Simulation summary

Within hybrid DFT (HSE06), the (100) surface of KNOF2 [Pnma] (6.9 Å film) is found to have an EA of 2.49 eV.
A rhenium-for-silicon substitution (Re_Si) in 3C-carborundum (1 in 27) was studied in MVS (remark: doubtful: the moment doesn't fit the electron count, so bands are partly filled on this k-mesh), where its net spin magnetic moment per cell equals 2.333 Bohr magnetons and its maximum local spin moment equals 1.525 Bohr magnetons.
A neutral vacancy on the aluminum sublattice (V_Al) in orthorhombic Al2As3In2N [#38] (32-atom cell, from the pure elements) was studied in PET-OMAD-S (machine-learned potential), where its ΔE_f equals 3.14 eV.
A slab cut parallel to the (101) plane of C2NZr6 (about 10 Å thick ({301} on the underlying tetragonal axes)) was studied in WC, where its electron work function equals 3.22 eV.